| compound | symmetry | method | D_calc [g/cm3] | average nearest-neighbor distance [Å] | lattice parameter along the a axis [Å] | b lattice parameter [Å] | c [Å] | β angle of the conventional unit cell [deg] |
|---|---|---|---|---|---|---|---|---|
| Y2Tl2TeS3 | Cm | GGA-PBEsol | 6.249 | 2.875 | 15.28 | 4.062 | 7.011 | 98.33 |